DFT results

Q: What does r2SCAN+rVV10 give for C12H10Br2O3 in P-1?
A: The energy separation between the two highest valence bands is 0.00 eV.

Task: estimate the r2SCAN+rVV10 result for tetragonal FrLiCdTe2 in I-4m2, No. 119.
Answer: energy separation between the two highest valence bands 0.00 eV

Q: What does r2SCAN give for monoclinic Sm2TbYN4 in P2/m, No. 10?
A: The energy separation between the two highest valence bands is 0.00 eV.

Task: estimate the r2SCAN+rVV10 result for monoclinic Rb4HCl2F in P2/m, No. 10.
Answer: energy separation between the two highest valence bands 1.85 eV

Task: estimate the r2SCAN+rVV10 result for C18H16 in C2/c.
Answer: energy separation between the two highest valence bands 0.00 eV

Q: What does r2SCAN give for SrPbU2O8 in R-3m?
A: The energy separation between the two highest valence bands is 0.66 eV.

Q: What does r2SCAN give for orthorhombic LiTmSiO4 in Pnma, No. 62?
A: The energy separation between the two highest valence bands is 0.00 eV.

Q: What does r2SCAN give for Rb2Pb(SeO4)2 in R-3m?
A: The energy separation between the two highest valence bands is 0.41 eV.

Q: What does r2SCAN give for Rb4SrCd3F12 in Im-3m?
A: The energy separation between the two highest valence bands is 0.41 eV.

Q: What does r2SCAN give for Sr6N3Br2F in P-3m1?
A: The energy separation between the two highest valence bands is 0.00 eV.

Task: estimate the r2SCAN+rVV10 result for rhombohedral ordered Ba0.25Ca0.75Br2 in R-3m, No. 166.
Answer: energy separation between the two highest valence bands 0.31 eV

Task: estimate the r2SCAN+rVV10 result for triclinic C32H30N4O4 in P-1, No. 2.
Answer: energy separation between the two highest valence bands 0.33 eV